First-principles data

Calculations on the Al_{La}–Ge_{La} complex in hexagonal lanthanum(III) oxide [P-3m1] (charge 0, spin 1/2, about C1 symmetry, nucleus: O with 5 La at 2.46 to 2.87 Å, 2.96 Å from the atom with the most spin) with HSE06 (remark: this charge is never the stable one) yield a PAW-sphere p spin population of the atom of 0.039 electrons.